First-principles data

## alpha-cristobalite SiO2 (101) surface, single silanol coverage 4.9 /nm², reaction O-AlEt2* + H2O → O-AlEt(OH)* + C2H6 (co-reactant's ligand exchange; following O-H* + AlEt3 → O-AlEt2* + C2H6; the grafted Al is bonded to one O and one OH of the surface), 1.63 nm² surface cell
ωB97M-V//r2SCAN+rVV10 with a CCSD(T) cluster correction results
remark: r2SCAN+rVV10 missed its lab check on barriers
transition-state energy relative to the adsorbed state: 0.97 eV
transition state energy with respect to the isolated reactants: 0.02 eV
reverse activation barrier measured from the adsorbed final state: 1.34 eV

## clean Ge(001)-2×1, reaction Ga (adatom) + Ge (top layer) → Ga (top layer) + Ge (adatom) (an adatom's exchange into the top layer), 2.56 nm² cell
r2SCAN+rVV10 results
remark: not checked against measurements
Ea: 0.86 eV
energy barrier of the reverse step: 0.50 eV